[r2SCAN + spin-orbit coupling] Au3F12La (R-3c): valence spin splitting = 0.00 meV, valence spin splitting coefficient α = 0.00 eV Å, conduction spin splitting = 0.00 meV, conduction spin splitting coefficient α = 0.00 eV Å
[r2SCAN + spin-orbit coupling] AgClCs4I2 (P2/m): valence spin splitting = 0.00 meV, valence spin splitting coefficient α = 0.00 eV Å, conduction spin splitting = 0.00 meV, conduction spin splitting coefficient α = 0.00 eV Å
[r2SCAN + spin-orbit coupling] CdCeI6 (P-31m): valence spin splitting = 0.00 meV, valence spin splitting coefficient α = 0.00 eV Å, conduction spin splitting = 0.00 meV, conduction spin splitting coefficient α = 0.00 eV Å
[r2SCAN + spin-orbit coupling] Br3LiSn (Cmc2_1): valence spin splitting = 31 meV, conduction spin splitting = 110 meV, conduction spin splitting coefficient α = 0.94 eV Å
[r2SCAN + spin-orbit coupling] C26H38N6Ni (C2/m): valence spin splitting = 0.00 meV, valence spin splitting coefficient α = 0.00 eV Å, conduction spin splitting = 0.00 meV, conduction spin splitting coefficient α = 0.00 eV Å
[r2SCAN + spin-orbit coupling] Li4Mo5O17 (P-1): valence spin splitting = 0.00 meV, valence spin splitting coefficient α = 0.00 eV Å, conduction spin splitting = 0.00 meV, conduction spin splitting coefficient α = 0.00 eV Å
[r2SCAN + spin-orbit coupling] Ba2O5Sc2 (C2/c): valence spin splitting = 0.00 meV, valence spin splitting coefficient α = 0.00 eV Å, conduction spin splitting = 0.00 meV, conduction spin splitting coefficient α = 0.00 eV Å
[r2SCAN + spin-orbit coupling] As6Ba2O11 (P-1): valence spin splitting = 0.00 meV, valence spin splitting coefficient α = 0.00 eV Å, conduction spin splitting = 0.00 meV, conduction spin splitting coefficient α = 0.00 eV Å